r²SCAN+rVV10 with HSE06 band edges gives a trigonal Er2O2Se(0001)/rhombohedral GeSb2Te4(0001) heterostructure (remark: 4f levels left out; this method missed its lab check) an Ev(Er2O2Se) - Ev(GeSb2Te4) of -0.22 eV and an Ec(Er2O2Se) - Ec(GeSb2Te4) of 2.63 eV. r²SCAN+rVV10 with HSE06 band edges predicts that Fd-3m ZnAl2O4(111) on P3121 GeO2(10-10) has an Ev(ZnAl2O4) - Ev(GeO2) of 0.86 eV and an Ec(ZnAl2O4) - Ec(GeO2) of 1.47 eV.